Q: What does DFT-LDA give for baddeleyite-type TaNO(001) surface (10.3 Å thick) (remark: doubtful: it includes the strain energy of another functional's geometry)?
A: The surface energy is 2.2 J/m².